Computed values

Ga₂In₄P₃As₃ (space group Pmm2) by r2SCAN meta-GGA (remark: without LO-TO splitting) → ω_max(Γ) 340 cm-1
TeO3 (space group R-3c) by DFT (PBEsol) (remark: without LO-TO splitting) → ω_max(Γ) 797 cm-1
Ag₂Si (space group R3̄m) by MACE-MPA-0 (machine-learned potential) (remark: without LO-TO splitting) → ω_max(Γ) 286 cm-1
Sr2AgMg (space group Amm2) by DFT (PBEsol) (remark: without LO-TO splitting) → ω_max(Γ) 210 cm-1
WCu₂MgO₆ (space group R3) by DFT (PBEsol) (remark: without LO-TO splitting) → ω_max(Γ) 803 cm-1
Bi₃Rb₃Te₂SSe₃ (space group Cm), on the lattice of K3Bi3Te2SSe3 by PET-OMat-S (machine-learned potential) (remark: without LO-TO splitting) → ω_max(Γ) 193 cm-1
GaIn₅Rh₄Ru₂ (space group I4mm), +1% uniaxial strain along [110] by DFT (PBEsol) (remark: without LO-TO splitting) → ω_max(Γ) 233 cm-1
Pt₂TiS₃Se₃ (space group P3m1), -4.5% biaxial strain in the (0001) plane by rVV10 (remark: without LO-TO splitting) → ω_max(Γ) 346 cm-1
Hg₂Cd₂Mg₂TeS₅ (space group C2), +3% uniaxial strain along [010], other dimensions held by MACE-MPA-0 (machine-learned potential) (remark: without LO-TO splitting) → ω_max(Γ) 298 cm-1
BaAuSn3 (space group I4mm) by DFT (PBEsol) (remark: without LO-TO splitting) → ω_max(Γ) 165 cm-1
Co₃CaB (space group Pm3̄m) by r2SCAN meta-GGA (remark: doubtful: the cell's symmetry or starting geometry may have kept it from a lower structure; without LO-TO splitting) → ω_max(Γ) 586 cm-1
ordered HgSe₀.₄Te₀.₆ (space group R3m), +0.75% uniaxial strain along [1-100] by r2SCAN meta-GGA (remark: without LO-TO splitting) → ω_max(Γ) 166 cm-1
Sn₂PtNi (space group P3̄m1), on the lattice of NiPtBi2 by DFT (PBEsol) (remark: without LO-TO splitting) → ω_max(Γ) 197 cm-1
Sn₂Mg₂Sr (space group I4/mmm), +2.4% uniaxial strain along [110] by r2SCAN meta-GGA (remark: without LO-TO splitting) → ω_max(Γ) 251 cm-1
Ga₄Ti₂Lu (space group I4/mmm) by PET-OMAD-S (machine-learned potential) (remark: without LO-TO splitting) → ω_max(Γ) 291 cm-1
PbNiCa (space group P4/nmm) by r2SCAN meta-GGA (remark: without LO-TO splitting) → ω_max(Γ) 178 cm-1